{"formula": "CCC* + C* formation from the star isomer of C4* on the Al-terminated (100) surface of RuAl", "case": "star-C4: three bare carbon atoms around a fourth", "xc": "harmonic transition-state theory on r²SCAN+rVV10//rev-vdW-DF2", "remark": "the same calculation in rev-vdW-DF2 missed its lab check on barriers", "log10 of the rate constant of the forward reaction in s⁻¹ at 200 °C": 9.7, "log10 of the rate constant of the forward reaction in s⁻¹ at 300 °C": 10.3, "log10 of the rate constant of the forward reaction in s⁻¹ at 400 °C": 10.8, "base-10 logarithm of the per-site reverse rate constant in s⁻¹ at 300 °C and unit coverages": 0.1}
{"formula": "the reaction Si2Cl6* → SiCl2SiCl3* + Cl* on Si-terminated CoSi2(111) precovered with 2.0 Co(Cp) per nm²", "case": "1.49 nm² cell", "xc": "harmonic transition-state theory on rev-vdW-DF2", "remark": "this method missed its lab check on clean surfaces' barriers; the barrier may be too low, as DFT didn't follow the whole path", "log10 of the rate constant of the forward reaction in s⁻¹ at 200 °C": 5.1, "log10 of the rate constant of the forward reaction in s⁻¹ at 300 °C": 6.6, "log10 of the rate constant of the forward reaction in s⁻¹ at 400 °C": 7.6, "base-10 logarithm of the per-site reverse rate constant in s⁻¹ at 300 °C and unit coverages": -6.7, "log10(s_r) at 300 °C, with s_r the reactive sticking coefficient without blocking by the layer": -5.3}
{"formula": "Ir(211): BHOC(CH₃)(CHC(CH₃)(O))* -> BOC(CH₃)(CHC(CH₃)(O))* + H*", "xc": "harmonic transition-state theory on rev-vdW-DF2", "remark": "this method missed its lab check on barriers", "log10 of the rate constant of the forward reaction in s⁻¹ at 200 °C": 10.0, "log10 of the rate constant of the forward reaction in s⁻¹ at 300 °C": 10.6, "log10 of the rate constant of the forward reaction in s⁻¹ at 400 °C": 11.0, "base-10 logarithm of the per-site reverse rate constant in s⁻¹ at 300 °C and unit coverages": 1.3}
{"formula": "CCHCH₂CC* + O* -> CCHCHCC* + OH* on Ru (0001)", "xc": "harmonic transition-state theory on optB88-vdW//rev-vdW-DF2", "remark": "the same calculation in rev-vdW-DF2 missed its lab check on barriers", "log10 of the forward reaction rate per site in s⁻¹ at unit coverages and 200 °C": -2.7, "log10 of the forward reaction rate per site in s⁻¹ at unit coverages and 300 °C": 0.1, "log10 of the forward reaction rate per site in s⁻¹ at unit coverages and 400 °C": 2.0, "base-10 logarithm of the per-site reverse rate constant in s⁻¹ at 300 °C and unit coverages": 4.5}
{"formula": "reaction Al(Me-amd)I* → Al(Me-amd)* + I* on Al-terminated θ-CuAl2(001)", "case": "Me-amd: N,N'-dimethylacetamidinate", "xc": "harmonic transition-state theory on RPBE//rev-vdW-DF2", "log10 of the rate constant of the forward reaction in s⁻¹ at 200 °C": 6.4, "log10 of the rate constant of the forward reaction in s⁻¹ at 300 °C": 7.5, "log10 of the rate constant of the forward reaction in s⁻¹ at 400 °C": 8.4, "base-10 logarithm of the per-site reverse rate constant in s⁻¹ at 300 °C and unit coverages": 10.9}
{"formula": "reaction NH* + O* → OH* + N* on Si-terminated C49-TiSi2(021) (axes a < c < b)", "xc": "harmonic transition-state theory on r²SCAN+rVV10//rev-vdW-DF2", "remark": "the same calculation in rev-vdW-DF2 missed its lab check on barriers; the barrier may be too low, as DFT didn't follow the whole path", "log10 of the forward reaction rate per site in s⁻¹ at unit coverages and 200 °C": 2.5, "log10 of the forward reaction rate per site in s⁻¹ at unit coverages and 300 °C": 4.3, "log10 of the forward reaction rate per site in s⁻¹ at unit coverages and 400 °C": 5.6, "base-10 logarithm of the per-site reverse rate constant in s⁻¹ at 300 °C and unit coverages": 5.6}
{"formula": "cyclo[CH₂CH₂CH₂CHCHCH]* → chd* + H* on Mo(110)", "case": "chd: 1,3-cyclohexadiene", "xc": "harmonic transition-state theory on r²SCAN+rVV10//rev-vdW-DF2", "remark": "the same calculation in rev-vdW-DF2 missed its lab check on barriers", "log10 of the rate constant of the forward reaction in s⁻¹ at 200 °C": 10.6, "log10 of the rate constant of the forward reaction in s⁻¹ at 300 °C": 11.0, "log10 of the rate constant of the forward reaction in s⁻¹ at 400 °C": 11.4, "base-10 logarithm of the per-site reverse rate constant in s⁻¹ at 300 °C and unit coverages": 4.9}
{"formula": "dissociation of adsorbed Al(CH₃)F into adsorbed Al(CH₃) and F on Rh(211)", "xc": "harmonic transition-state theory on RPBE//rev-vdW-DF2", "log10 of the rate constant of the forward reaction in s⁻¹ at 200 °C": 6.9, "log10 of the rate constant of the forward reaction in s⁻¹ at 300 °C": 8.0, "log10 of the rate constant of the forward reaction in s⁻¹ at 400 °C": 8.8, "base-10 logarithm of the per-site reverse rate constant in s⁻¹ at 300 °C and unit coverages": 9.7}
{"formula": "Al(CH₃)F(a) → AlF(a) + CH₃(a), IrAl(110), Al/Ir termination", "xc": "harmonic transition-state theory on optB88-vdW//rev-vdW-DF2", "remark": "the same calculation in rev-vdW-DF2 missed its lab check on barriers", "log10 of the rate constant of the forward reaction in s⁻¹ at 200 °C": 3.3, "log10 of the rate constant of the forward reaction in s⁻¹ at 300 °C": 5.0, "log10 of the rate constant of the forward reaction in s⁻¹ at 400 °C": 6.2, "base-10 logarithm of the per-site reverse rate constant in s⁻¹ at 300 °C and unit coverages": 5.9}
{"formula": "the reaction CH3CH2CH2* → CH3CHCH2* + H* on Co(0001)", "xc": "harmonic transition-state theory on RPBE//rev-vdW-DF2", "log10 of the rate constant of the forward reaction in s⁻¹ at 200 °C": 11.1, "log10 of the rate constant of the forward reaction in s⁻¹ at 300 °C": 11.4, "log10 of the rate constant of the forward reaction in s⁻¹ at 400 °C": 11.7, "base-10 logarithm of the per-site reverse rate constant in s⁻¹ at 300 °C and unit coverages": 8.7}
{"formula": "Al(CH₃)BrCl* decomposition to AlBrCl* + CH₃* on an Al-terminated γ-TiAl(110) slab", "xc": "harmonic transition-state theory on rev-vdW-DF2", "remark": "this method missed its lab check on barriers", "log10 of the rate constant of the forward reaction in s⁻¹ at 200 °C": 8.6, "log10 of the rate constant of the forward reaction in s⁻¹ at 300 °C": 9.2, "log10 of the rate constant of the forward reaction in s⁻¹ at 400 °C": 9.6, "base-10 logarithm of the per-site reverse rate constant in s⁻¹ at 300 °C and unit coverages": 11.0, "log10 γ at 300 °C, γ = reaction probability per gas-surface collision": 0.0}
{"formula": "the reaction CH2OH* → HCHO* + H* on W(110)", "xc": "harmonic transition-state theory on rev-vdW-DF2", "remark": "this method missed its lab check on barriers", "log10 of the rate constant of the forward reaction in s⁻¹ at 200 °C": 9.4, "log10 of the rate constant of the forward reaction in s⁻¹ at 300 °C": 10.0, "log10 of the rate constant of the forward reaction in s⁻¹ at 400 °C": 10.5, "base-10 logarithm of the per-site reverse rate constant in s⁻¹ at 300 °C and unit coverages": -1.8}
{"formula": "the reaction SiIOCH(CH2N(CH3)2)(CH3)* → SiOCH(CH2N(CH3)2)(CH3)* + I* on Ni-terminated δ-Ni2Si(100) (axes b < a < c)", "xc": "harmonic transition-state theory on RPBE//rev-vdW-DF2", "remark": "the saddle is mainly another motion than the bond's breaking", "log10 of the rate constant of the forward reaction in s⁻¹ at 200 °C": 10.1, "log10 of the rate constant of the forward reaction in s⁻¹ at 300 °C": 10.5, "log10 of the rate constant of the forward reaction in s⁻¹ at 400 °C": 10.8, "base-10 logarithm of the per-site reverse rate constant in s⁻¹ at 300 °C and unit coverages": 5.8}
{"formula": "surface dissociation step CH₂C* + * → CHC* + H* on Al/Co-terminated CoAl(110)", "xc": "harmonic transition-state theory on r²SCAN+rVV10//rev-vdW-DF2", "remark": "the same calculation in rev-vdW-DF2 missed its lab check on barriers; the slab's lower magnetic state isn't used", "log10 of the rate constant of the forward reaction in s⁻¹ at 200 °C": 5.2, "log10 of the rate constant of the forward reaction in s⁻¹ at 300 °C": 6.6, "log10 of the rate constant of the forward reaction in s⁻¹ at 400 °C": 7.7, "base-10 logarithm of the per-site reverse rate constant in s⁻¹ at 300 °C and unit coverages": 5.1}
{"formula": "reaction Ni(CH3C(O)CHC(CH2)O)(acac)* → Ni(acac)* + CH3C(O)CHC(CH2)O* on Si-terminated NiSi2(111)", "case": "acac: acetylacetonate", "xc": "harmonic transition-state theory on optB88-vdW//rev-vdW-DF2", "remark": "the same calculation in rev-vdW-DF2 missed its lab check on barriers; the barrier may be too low, as DFT didn't follow the whole path; the barrier may be far too high, as the path may not begin at the reactant's lowest pose", "log10 of the rate constant of the forward reaction in s⁻¹ at 200 °C": 6.0, "log10 of the rate constant of the forward reaction in s⁻¹ at 300 °C": 7.4, "log10 of the rate constant of the forward reaction in s⁻¹ at 400 °C": 8.3, "base-10 logarithm of the per-site reverse rate constant in s⁻¹ at 300 °C and unit coverages": 1.7}
{"formula": "the reaction SiHCl* → SiH* + Cl* on Cu(111)", "xc": "harmonic transition-state theory on RPBE//rev-vdW-DF2", "log10 of the rate constant of the forward reaction in s⁻¹ at 200 °C": 6.8, "log10 of the rate constant of the forward reaction in s⁻¹ at 300 °C": 7.8, "log10 of the rate constant of the forward reaction in s⁻¹ at 400 °C": 8.5, "base-10 logarithm of the per-site reverse rate constant in s⁻¹ at 300 °C and unit coverages": 9.9}
{"formula": "TaI₅* → TaI₄* + I* on the Si-terminated TaSi₂(101̄2) surface", "xc": "harmonic transition-state theory on RPBE//rev-vdW-DF2", "remark": "the saddle has no imaginary mode on a rigid slab; the saddle is mainly another motion than the bond's breaking; further bonds break past the saddle", "log10 of the rate constant of the forward reaction in s⁻¹ at 200 °C": 11.3, "log10 of the rate constant of the forward reaction in s⁻¹ at 300 °C": 11.5, "log10 of the rate constant of the forward reaction in s⁻¹ at 400 °C": 11.7, "log10 γ at 300 °C, γ = reaction probability per gas-surface collision": -0.4}
{"formula": "the reaction CH3CH(CH3)NCHCHN* → CH3CH(CH3)NCHCH* + N* on Ni/Si-terminated NiSi(111)", "xc": "harmonic transition-state theory on optB88-vdW//rev-vdW-DF2", "remark": "the same calculation in rev-vdW-DF2 missed its lab check on barriers", "log10 of the rate constant of the forward reaction in s⁻¹ at 200 °C": 1.6, "log10 of the rate constant of the forward reaction in s⁻¹ at 300 °C": 3.6, "log10 of the rate constant of the forward reaction in s⁻¹ at 400 °C": 5.0, "base-10 logarithm of the per-site reverse rate constant in s⁻¹ at 300 °C and unit coverages": -2.4}
{"formula": "AlCl₂F* → AlClF* + Cl* on the Al-terminated Al₃Ta(110) surface", "xc": "harmonic transition-state theory on rev-vdW-DF2", "remark": "this method missed its lab check on barriers", "log10 of the rate constant of the forward reaction in s⁻¹ at 200 °C": 6.2, "log10 of the rate constant of the forward reaction in s⁻¹ at 300 °C": 7.4, "log10 of the rate constant of the forward reaction in s⁻¹ at 400 °C": 8.2, "base-10 logarithm of the per-site reverse rate constant in s⁻¹ at 300 °C and unit coverages": 11.9, "log10 γ at 300 °C, γ = reaction probability per gas-surface collision": 0.0}
{"formula": "reaction Ti(N(CH3)2)2* → Ti(N(CH3)2)* + N(CH3)2* on Si-terminated TiSi(210) (axes b < c < a)", "xc": "harmonic transition-state theory on RPBE//rev-vdW-DF2", "remark": "the saddle has no imaginary mode on a rigid slab", "log10 of the rate constant of the forward reaction in s⁻¹ at 200 °C": 3.1, "log10 of the rate constant of the forward reaction in s⁻¹ at 300 °C": 5.0, "log10 of the rate constant of the forward reaction in s⁻¹ at 400 °C": 6.4, "base-10 logarithm of the per-site reverse rate constant in s⁻¹ at 300 °C and unit coverages": 13.1}
{"formula": "the reaction CH3N(CH2)CH2CHN(CH3)CH3* → CH3N(CH2)CH2CHN(CH2)CH3* + H* on Co/Si-terminated CoSi(100)", "xc": "harmonic transition-state theory on RPBE//rev-vdW-DF2", "log10 of the rate constant of the forward reaction in s⁻¹ at 200 °C": 7.1, "log10 of the rate constant of the forward reaction in s⁻¹ at 300 °C": 8.2, "log10 of the rate constant of the forward reaction in s⁻¹ at 400 °C": 9.0, "base-10 logarithm of the per-site reverse rate constant in s⁻¹ at 300 °C and unit coverages": 11.8}
{"formula": "surface reaction NiO(Me-amd)(ads) → Ni(Me-amd)(ads) + O(ads) on Ni(111)", "case": "Me-amd: N,N'-dimethylacetamidinate", "xc": "harmonic transition-state theory on r²SCAN+rVV10//rev-vdW-DF2", "remark": "the same calculation in rev-vdW-DF2 missed its lab check on barriers", "log10 of the rate constant of the forward reaction in s⁻¹ at 200 °C": 8.3, "log10 of the rate constant of the forward reaction in s⁻¹ at 300 °C": 9.1, "log10 of the rate constant of the forward reaction in s⁻¹ at 400 °C": 9.7, "base-10 logarithm of the per-site reverse rate constant in s⁻¹ at 300 °C and unit coverages": 11.6}
{"formula": "surface dissociation step CH₃CH₂CH₂CH* + * → CH₃CH₂CH₂C* + H* on Al/Rh-terminated RhAl(110)", "xc": "harmonic transition-state theory on r²SCAN+rVV10//rev-vdW-DF2", "remark": "the same calculation in rev-vdW-DF2 missed its lab check on barriers", "log10 of the rate constant of the forward reaction in s⁻¹ at 200 °C": 7.9, "log10 of the rate constant of the forward reaction in s⁻¹ at 300 °C": 8.9, "log10 of the rate constant of the forward reaction in s⁻¹ at 400 °C": 9.6, "base-10 logarithm of the per-site reverse rate constant in s⁻¹ at 300 °C and unit coverages": 5.3}
{"formula": "CH₃C* → CH₂C* + H* on the Si-terminated NbSi₂(101̄2) surface", "xc": "harmonic transition-state theory on RPBE//rev-vdW-DF2", "remark": "the barrier may be too low, as DFT didn't follow the whole path", "log10 of the rate constant of the forward reaction in s⁻¹ at 200 °C": 3.5, "log10 of the rate constant of the forward reaction in s⁻¹ at 300 °C": 5.1, "log10 of the rate constant of the forward reaction in s⁻¹ at 400 °C": 6.3, "base-10 logarithm of the per-site reverse rate constant in s⁻¹ at 300 °C and unit coverages": 6.6}
{"formula": "SiHCH₃* dissociation to SiCH₃* + H* over the Ru/Si-terminated CsCl-type RuSi(110) slab", "xc": "harmonic transition-state theory on optB88-vdW//rev-vdW-DF2", "remark": "the same calculation in rev-vdW-DF2 missed its lab check on barriers", "log10 of the rate constant of the forward reaction in s⁻¹ at 200 °C": 10.3, "log10 of the rate constant of the forward reaction in s⁻¹ at 300 °C": 10.9, "log10 of the rate constant of the forward reaction in s⁻¹ at 400 °C": 11.4, "base-10 logarithm of the per-site reverse rate constant in s⁻¹ at 300 °C and unit coverages": 10.2}
{"formula": "NH* + * → H* + N* on Si-terminated tetragonal WSi₂(112), with * a surface site", "xc": "harmonic transition-state theory on rev-vdW-DF2", "remark": "this method missed its lab check on barriers; the surface itself rearranges", "log10 of the rate constant of the forward reaction in s⁻¹ at 200 °C": 1.3, "log10 of the rate constant of the forward reaction in s⁻¹ at 300 °C": 3.4, "log10 of the rate constant of the forward reaction in s⁻¹ at 400 °C": 4.9, "base-10 logarithm of the per-site reverse rate constant in s⁻¹ at 300 °C and unit coverages": 1.3}
{"formula": "reaction Ti(N(CH3)2)2(NH3)* → Ti(N(CH3)2)2* + NH3* on N/Ti-terminated TiN(100)", "xc": "harmonic transition-state theory on rev-vdW-DF2", "remark": "this method missed its lab check on barriers", "log10 of the rate constant of the forward reaction in s⁻¹ at 200 °C": 7.0, "log10 of the rate constant of the forward reaction in s⁻¹ at 300 °C": 8.0, "log10 of the rate constant of the forward reaction in s⁻¹ at 400 °C": 8.7, "base-10 logarithm of the per-site reverse rate constant in s⁻¹ at 300 °C and unit coverages": 7.4}